Rh(001)/P4mm-PbTiO₃(001)/Rh(001) junction in short circuit, 16 cation planes thick, TiO₂ bottom and PbO top terminations, fcc Rh coherently strained to the film, atomically sharp monodomain model, upward polarization (toward the top interface), layer index counted from the interface P points away from by r2SCAN+rVV10 (remark: not checked against measurements) -> out-of-plane polar offset Δz(cation–anion) at cation plane 7 0.34 Å, out-of-plane polar offset Δz(cation–anion) at cation plane 8 0.47 Å, out-of-plane polar offset Δz(cation–anion) at cation plane 9 0.34 Å, out-of-plane polar offset Δz(cation–anion) at cation plane 10 0.47 Å, out-of-plane polar offset Δz(cation–anion) at cation plane 11 0.34 Å, out-of-plane polar offset Δz(cation–anion) at cation plane 12 0.47 Å
short-circuited TiC(111)/Ga₀.₆₇Sc₀.₃₃N(0001)/TiC(111) capacitor with a wurtzite film and Ti-terminated electrodes, 8 cation planes, ordered alloy with zigzag chains of the minority cation, rock-salt TiC strained to the film, single domain, planes counted from the interface the polarization points away from by r2SCAN+rVV10 (remark: not checked against measurements; the electrode is strained by up to 6.3%; an interface reacted) -> out-of-plane polar offset Δz(cation–anion) at cation plane 7 0.56 Å, out-of-plane polar offset Δz(cation–anion) at cation plane 8 -1.32 Å